[r2SCAN+rVV10] ferroelectric orthorhombic (Pca2_1) ZrO2 with 6.25% uncompensated oxygen vacancies (per O site), 0 GPa, relaxed Zr32O60 supercell, single domain, 1-axis on the long axis, 3-axis on the polarization vector as defined from cubic fluorite (remark: not checked against measurements): piezoelectric modulus e33 = -2.48 C/m², piezoelectric modulus e31 = -1.33 C/m², piezoelectric modulus e32 = -1.76 C/m², piezoelectric modulus e15 = -0.19 C/m², piezoelectric modulus e24 = 0.68 C/m²
[r²SCAN] wurtzite GaN with 25% Fe on the cation sublattice, stress-free, Ga36Fe12N48 SQS supercell, one configuration, monodomain (remark: not checked against measurements; the gap is narrow, which makes responses unsure; an electronic state is unsure): piezoelectric modulus e33 = 0.75 C/m², piezoelectric modulus e31 = -0.38 C/m², piezoelectric modulus e15 = -0.21 C/m², e31,f = -0.62 C/m²
[r²SCAN] wurtzite AlN with 8.33% Y on the cation sublattice, (0001) film, +2% biaxial strain, one Al44Y4N48 SQS, single-domain (remark: not checked against measurements): piezoelectric modulus e33 = 2.05 C/m², piezoelectric modulus e31 = -0.51 C/m², piezoelectric modulus e15 = -0.18 C/m², e31,f = -1.29 C/m²
[GGA-PBEsol] wurtzite AlN with Zn on 16.7% of the cation sites and Ta on 8.33% of the cation sites, stress-free, one quasi-random Al36Zn8Ta4N48 cell, single domain (remark: not checked against measurements): piezoelectric modulus e33 = 1.63 C/m², piezoelectric modulus e31 = -0.54 C/m², piezoelectric modulus e15 = -0.29 C/m², e31,f = -1.15 C/m²
[GGA-PBEsol] wurtzite AlN with 16.7% In on the cation sublattice, (0001) film, -3% biaxial strain, one Al40In8N48 SQS, single-domain (remark: not checked against measurements): piezoelectric modulus e33 = 0.93 C/m², piezoelectric modulus e31 = -0.79 C/m², piezoelectric modulus e15 = -0.58 C/m², e31,f = -1.04 C/m²
[GGA-PBEsol] Sr-substituted polar orthorhombic HfO2 with Sr on 3.12% of cation sites and 1.56% of the O sites vacant to compensate it, ε_biax = +3%, (111) film, one Hf31SrO63 SQS, monodomain, axes: 1 long, 3 along P (P = 0 in fluorite) (remark: not checked against measurements; functionals disagree widely): piezoelectric modulus e33 = -1.72 C/m²
[LDA] polar orthorhombic (Pca21) ZrO2 with Ce on 12.5% of the cation sites, (111) film at +2% biaxial strain, one quasi-random Zr28Ce4O64 cell, single domain, axis 1 the long one and 3 along the polarization as counted from fluorite (remark: not checked against measurements): piezoelectric modulus e33 = -1.49 C/m², piezoelectric modulus e31 = -1.31 C/m², piezoelectric modulus e32 = -1.53 C/m², piezoelectric modulus e15 = -0.15 C/m², piezoelectric modulus e24 = 0.82 C/m²
[GGA-PBEsol] Sr-substituted polar orthorhombic ZrO2 with Sr on 3.12% of cation sites and 1.56% of the O sites vacant to compensate it, ε_biax = +2%, (001) film, one Zr31SrO63 SQS, monodomain, axes: 1 long, 3 along P (P = 0 in fluorite) (remark: not checked against measurements): piezoelectric modulus e33 = -2.09 C/m², piezoelectric modulus e31 = -2.75 C/m², piezoelectric modulus e32 = -2.20 C/m², piezoelectric modulus e15 = -0.57 C/m², piezoelectric modulus e24 = 0.53 C/m²
[r²SCAN] polar o-ZrO2 with 6.25% of the cations replaced by Ti, ε_biax = -1%, (001) film, one Zr30Ti2O64 SQS, monodomain, axes: 1 long, 3 along P (P = 0 in fluorite) (remark: not checked against measurements): piezoelectric modulus e33 = -1.60 C/m², piezoelectric modulus e31 = -2.53 C/m², piezoelectric modulus e32 = -2.47 C/m², piezoelectric modulus e15 = -0.40 C/m², piezoelectric modulus e24 = 0.75 C/m²
[LDA] wurtzite GaN with In on 16.7% of the cation sites, (0001) film at +2% biaxial strain, one quasi-random Ga40In8N48 cell, single domain (remark: not checked against measurements): piezoelectric modulus e33 = 1.15 C/m², piezoelectric modulus e31 = -0.31 C/m², piezoelectric modulus e15 = -0.25 C/m², e31,f = -0.64 C/m²
[LDA] magnesium- and hafnium-codoped wurtzite GaN, with 16.7% and 16.7% of cation sites occupied, respectively, (0001) film, +2% biaxial strain, one Ga32Mg8Hf8N48 SQS, single-domain (remark: not checked against measurements): piezoelectric modulus e33 = 2.46 C/m², piezoelectric modulus e31 = -0.41 C/m², piezoelectric modulus e15 = -0.19 C/m², e31,f = -1.73 C/m²
[r2SCAN+rVV10] wurtzite AlN with Ca on 4.17% of the cation sites and O on 4.17% of the anion sites, stress-free, one quasi-random Al46Ca2N46O2 cell, single domain (remark: not checked against measurements): piezoelectric modulus e33 = 1.60 C/m², piezoelectric modulus e31 = -0.62 C/m², piezoelectric modulus e15 = -0.34 C/m², e31,f = -1.13 C/m²
[r2SCAN+rVV10] polar o-Hf0.5Zr0.5O2 with 3.12% of the cations replaced by Ge, zero external stress, one Zr16Hf15GeO64 SQS supercell, one domain, index 1 for the long axis and 3 for the polar axis, pointing along P relative to fluorite (remark: not checked against measurements): piezoelectric modulus e33 = -1.59 C/m², piezoelectric modulus e31 = -1.88 C/m², piezoelectric modulus e32 = -1.71 C/m², piezoelectric modulus e15 = -0.30 C/m², piezoelectric modulus e24 = 0.74 C/m²
[r²SCAN] La-substituted polar orthorhombic Hf0.5Zr0.5O2 with La on 6.25% of cation sites and 1.56% of the O sites vacant to compensate it, ε_biax = 0%, (111) film, one Hf15Zr15La2O63 SQS, monodomain, axes: 1 long, 3 along P (P = 0 in fluorite) (remark: not checked against measurements): piezoelectric modulus e33 = -1.33 C/m², piezoelectric modulus e31 = -1.84 C/m², piezoelectric modulus e32 = -1.70 C/m², piezoelectric modulus e15 = -0.38 C/m², piezoelectric modulus e24 = 0.61 C/m²
[GGA-PBEsol] calcium- and hafnium-codoped wurtzite Al0.67Sc0.33N, with 8.33% and 8.33% of cation sites occupied, respectively, stress-free, Al24Sc16Hf4Ca4N48 SQS supercell, one configuration, monodomain (remark: not checked against measurements; functionals disagree widely): piezoelectric modulus e33 = 3.76 C/m²
[HSE06] Hf0.5Zr0.5O2 (polar orthorhombic, No. 29) doped with Sc and Ta on 12.5% and 12.5% of the cation sites respectively, zero external stress, one Hf12Zr12Sc4Ta4O64 SQS supercell, one domain, index 1 for the long axis and 3 for the polar axis, pointing along P relative to fluorite (remark: not checked against measurements): piezoelectric modulus e33 = -1.44 C/m², piezoelectric modulus e31 = -2.44 C/m², piezoelectric modulus e32 = -1.70 C/m², piezoelectric modulus e15 = -0.44 C/m², piezoelectric modulus e24 = 0.54 C/m²